crystal & symmetry & theory & remark & ω$_{max}$(Γ) [cm^-1] \\
\hline
HgAg$_{2}$SiS$_{3}$Te & Cm & PBEsol & without LO-TO splitting & 493 \\